DFT-PBE gives WReO6 (P4/mmm) (at 3 GPa) an electronic DOS g(EF) of 0.171 states/eV per atom.
DFT-PBEsol predicts that Ca2SnVO6 (P4/mmm, no. 123) (remark: doubtful) has an electronic DOS g(EF) of 0.376 states/eV per atom and a maximum spin magnetic moment on a single atom of 0.517 μB.
DFT-PBE gives Mn3Pd3AsP2 (P-62m, no. 189) (on the lattice of Mn3Ni3AsP2) an electronic DOS g(EF) of 0.597 states/eV per atom, a DOS spin polarization near EF of -55.49 % and a maximum spin magnetic moment on a single atom of 2.421 μB.